Simulation summary

With CHGNet 0.3.0 (machine-learned potential), we obtain for AgInMo$_{2}$O$_{8}$ (space group I-4) (remark: without LO-TO splitting) a top optical phonon of 795 cm-1. Calculations on LaAgO$_{2}$ (space group R-3m) (under an applied pressure of 2.5 GPa) with PET-OMAD-S (machine-learned potential) yield a volume of 18.5 Å³/atom. With SevenNet-l3i5 (machine-learned potential), we obtain for PbSi$_{7}$C$_{4}$Ge$_{4}$ (space group P3m1) (remark: without LO-TO splitting) a top optical phonon of 810 cm-1. Calculations on GaNbO$_{4}$ (space group Cmmm) with HSE06 yield a calculated band gap of 3.05 eV.